{"formula": "Mn22AgB6", "sg": "Fm-3m", "xc": "DFT-r2SCAN", "volume per atom [Å³ per atom]": 11}
{"formula": "SrTeF6", "sg": "P4/nmm", "xc": "DFT-r2SCAN", "net magnetization [Bohr magnetons per atom]": 0.0}
{"formula": "Bi2Sb2Se3", "sg": "R-3m", "xc": "optB86b-vdW", "formation energy per atom [eV atom⁻¹]": -0.3}
{"formula": "Y3NiO6", "sg": "P-1", "xc": "r2SCAN+U", "volume per atom [Å³ per atom]": 13}
{"formula": "ZrTaV2Se6", "sg": "P-1", "xc": "r2SCAN+rVV10", "formation energy per atom [eV atom⁻¹]": -1.2}
{"formula": "In2SiTe5", "sg": "P2_1/c", "xc": "r2SCAN+rVV10", "calculated density [g/cm^3]": 5.32, "energy above the lowest-energy combination of other phases [meV atom⁻¹]": 58, "E_coh [eV atom⁻¹]": 3.09}
{"formula": "LiHgTl3Sb4", "sg": "P-43m", "xc": "r2SCAN+rVV10", "net magnetization [Bohr magnetons per atom]": 0.0}
{"formula": "Li2BiIO5", "sg": "P3", "xc": "DFT-r2SCAN", "formation energy per atom [eV atom⁻¹]": -1.2}